Calculated properties

Task: estimate the PBE result for a neutral platinum interstitial in CdPtF<sub>6</sub> in R-3 (32-atom supercell, referenced to the pure elements).
Answer: defect formation energy 2.96 eV